Computed values

Calculations on BIr3Zr (#221) with PBEsol yield an E_form of -0.56 eV/atom.

Calculations on Cu4GaZr (#216) with HSE06 yield a lowest Γ-point phonon frequency excluding acoustic modes (imaginary reported as negative) of 81.74 cm⁻¹.

Calculations on Cs2GeMgS4 (#121) with r2SCAN yield an elastic-constant Debye temperature T_D of 205.8 K.

With r2SCAN, we obtain for Ti5C2N3 (Immm) (+3% biaxial strain in the (001) plane) a first-shell Ti bond distance (max.) of 2.199 Å and an out-of-plane strain ε_⊥ for the (001) orientation of -1.363 %.

Calculations on HfPtS8Sn2 (#10) with SCAN (remark: doubtful: it includes the strain energy of another functional's geometry) yield an E_form of -0.77 eV/atom.

With MACE-MPA-0 (machine-learned potential), we obtain for HfO6Sr2Ti (#123) (at 10 gigapascals) an average volume per atom of 12.6 Å³/atom.

Calculations on AgHf5In4 (#123) with SOGGA yield an average volume per atom of 20.2 Å³/atom.

Calculations on beta-GaS (#194) (under uniaxial strain of +1.5% in the [11-20] direction) with rev-vdW-DF2 yield a directionally averaged hole effective mass (harmonic mean) of 0.366 m_e, a strain energy of 1.390 meV per atom and a σ (uniaxial, tension positive) of 1.468 GPa.

Calculations on Hg3Mg4S6Se (#160) with PET-OMat-S (machine-learned potential) yield a lowest Γ-point phonon frequency excluding acoustic modes (imaginary reported as negative) of 18.39 cm⁻¹.

Calculations on SiSn (P63mc) with PBEsol yield an elastic modulus C33 of 130.9 GPa, an elastic modulus C44 of 32.13 GPa, a polycrystalline Poisson's ratio ν (Hill average) of 0.243, an empirically estimated Vickers hardness of 5.796 GPa, a longitudinal wave speed c_L in a polycrystal of 4.996 km/s and an aggregate shear-wave velocity V_S of 2.910 km/s.

With AM05, we obtain for Ir3Si2Y (#191) a calculated band gap of 0.00 eV.

With PET-OMat-S+D3(BJ) (machine-learned potential), we obtain for Cu2Se3Si (#9) a G_H of 27.20 GPa, a polycrystalline Young's modulus (Hill) of 72.49 GPa, a polycrystalline Poisson's ratio ν (Hill average) of 0.332, a longitudinal wave speed c_L in a polycrystal of 4.508 km/s, an aggregate shear-wave velocity V_S of 2.259 km/s and an elastic-constant Debye temperature T_D of 276.3 K.

With LDA, we obtain for S3Se2TeZr3 (#156) a N(E) within ~0.2 eV of E_F of 0.196 states/eV per atom.

With PBEsol, we obtain for CoO (F-43m) (spins up-up-down-down) a calculated band gap of 0.00 eV.

Calculations on CuLa2O4 (#64) (uniaxial strain ∥ [010]: +3%, transverse dimensions constant) with vdW-DF yield a N(E) within ~0.4 eV of E_F of 0.144 states/eV per atom.

Calculations on Au2Mg3Ni (#123) with r2SCAN yield a crystallographic density D_x of 8.987 g/cm³, a mean nearest-neighbour distance of 2.734 Å, a lattice parameter a of 3.158 Å, a lattice constant c of 9.735 Å and a ⟨d⟩ from the Ni site to its 8 NNs of 2.664 Å.